Simulation summary

At the DFT-LDA level, a neutral Ti-on-Y antisite in Mg6YTi (space group P4/mmm) (32-atom cell) shows an electronic density of states near the Fermi level (within about 0.4 eV) of 0.975 states/eV per atom, a spin polarization near the Fermi level of 0.89 %, a net magnetic moment of the simulation cell (spin only) of 4.114 μ_B and a maximum local spin moment of 0.605 μ_B.